Calculated properties

KRbCdCl2Br2 [Cmcm]
functional: PBEsol
energy of mixing from Rb2CdCl2Br2 and K2CdCl2Br2 in the I4/mmm structure: 1.104 meV/atom